{"formula": "Cl4 K2 Se1", "sg": "I4/mmm, #139", "xc": "r2SCAN+rVV10", "electron mass (in the ab plane) [m_e]": 0.57, "electron mass (along c) [m_e]": 13}
{"formula": "TiNbO4", "sg": "Cmmm", "xc": "r2SCAN+U", "width of hyperbolic range [eV]": 0.00, "mean interband ε2 from 800 to 2500 nm": 4.2}
{"formula": "Br5 Hg1 K3", "sg": "I4/mcm, #140", "xc": "r2SCAN+rVV10", "theoretical least direct gap [eV]": 2.49, "theoretical band gap with spin-orbit coupling [eV]": 2.39}
{"formula": "Cs2 Se2", "sg": "Pbam, #55", "xc": "r2SCAN+rVV10", "mean Bader basin volume (Cs) [Å³]": 35.6, "mean Bader basin volume (Se) [Å³]": 38.5}